Calculations on trigonal LaErAg₂Si₂ [P3̄m1, No. 164] with HISS yield a calculated band gap of 0.00 eV. Calculations on FrCrS2 [R-3m] (spins parallel) with HSE06 yield a calculated band gap of 2.03 eV. With HSE06, we obtain for orthorhombic MgMn₂SSe₂ [Imm2, No. 44] (using the MgZn₂SSe₂ cell parameters) a calculated band gap of 1.93 eV. Calculations on monoclinic YAlPAs [Cm, No. 8] with HSE06 yield a calculated band gap of 0.73 eV.